First-principles data

We ran r²SCAN+SOC on Hf1 Sn1 Ti1 (space group I4mm, No. 107) and found that its electronic DOS in a window of about ±0.2 eV centered on the Fermi energy is 0.775 states/eV per atom and its Fermi-surface average of v_F is 2.270 10⁵ m/s. We ran GGA-PBEsol on Ag2 La2 N3 O1 (space group Pm, No. 6) and found that its electronic DOS in a window of about ±0.2 eV centered on the Fermi energy is 0.510 states/eV per atom, its Voigt–Reuss–Hill shear modulus is 52.03 GPa, its Hill-averaged Young's modulus is 134.5 GPa, its Poisson's ratio from the Hill-averaged bulk and shear moduli is 0.292, its longitudinal acoustic velocity (polycrystalline average) is 4.732 km s⁻¹ and its transverse acoustic velocity v_T in polycrystalline form is 2.563 km s⁻¹. When Ga2 Ta1 V1 (space group Amm2, No. 38) ((001) biaxial strain, ε = -0.8%) is calculated with GGA-PBEsol, the electronic DOS in a window of about ±0.2 eV centered on the Fermi energy is 0.364 states/eV per atom, the Fermi-surface average of v_F is 3.644 10⁵ m/s, the E_strain is 1.680 meV per atom and the average of the two in-plane principal stresses (tension taken as positive) is -2.155 GPa. We ran r²SCAN+SOC on Ge1 Ta1 Ti1 (space group I4/mmm, No. 139) and found that its electronic DOS in a window of about ±0.2 eV centered on the Fermi energy is 0.506 states/eV per atom. When ordered Hf0.5Zr0.5Mo2 (space group F-43m, No. 216) (fixed HfZrCo4 cell) is calculated with r²SCAN, the electronic DOS in a window of about ±0.2 eV centered on the Fermi energy is 0.525 states/eV per atom. We ran HSE on BaInAlGe2 (space group P3m1) and found that its electronic DOS in a window of about ±0.2 eV centered on the Fermi energy is 0.051 states/eV per atom. When TiNbMoSi (space group P4mm) is calculated with AM05, the electronic DOS in a window of about ±0.2 eV centered on the Fermi energy is 0.774 states/eV per atom and the Fermi-surface average of v_F is 3.305 10⁵ m/s. We ran r²SCAN-L on MoCu2 (space group Fd-3m) (on the lattice of MoNi2) and found that its electronic DOS in a window of about ±0.2 eV centered on the Fermi energy is 0.813 states/eV per atom. We ran MS-B86bl on Sb2 Zr1 (space group I4/mcm, No. 140) and found that its electronic DOS in a window of about ±0.2 eV centered on the Fermi energy is 0.192 states/eV per atom. We ran r²SCAN on Mg2 N2 Zr1 (space group P-3m1, No. 164) (-1% [0001] uniaxial strain) and found that its electronic DOS in a window of about ±0.2 eV centered on the Fermi energy is 0.227 states/eV per atom, its E_strain is 0.990 meV per atom and its uniaxial stress (tension positive) is -2.313 GPa. When Al1 Ti3 (space group Pmmn, No. 59) is calculated with HSE, the electronic DOS in a window of about ±0.2 eV centered on the Fermi energy is 0.528 states/eV per atom. When Ca1 Cu4 La1 (space group Imm2, No. 44) is calculated with r²SCAN, the electronic DOS in a window of about ±0.2 eV centered on the Fermi energy is 0.541 states/eV per atom.